DFT results

compound & system & functional & remark & calculated band gap (counting any defect levels) [eV] \\
\hline
Pca2₁ Hf0.5Zr0.5O2 with 12.5% Sc on cation sites, compensated by vacancies on 3.12% of O sites & epitaxially strained to the (001) plane of the polar phase at +2% biaxial strain, in its own lowest-energy orientation, single Hf14Zr14Sc4O62 SQS & HSE06 on r2SCAN+rVV10 geometries & not checked against measurements & 5.18 \\
Mg:Hf0.5Zr0.5O2 in the antipolar Pbca phase, 6.25 cation% Mg, with compensating V_O on 3.12% of O sites & epitaxially strained to the (001) plane of the polar phase at -2% biaxial strain, in its own lowest-energy orientation, single Hf15Zr15Mg2O62 SQS & HSE06 on r2SCAN+rVV10 geometries & not checked against measurements & 5.32 \\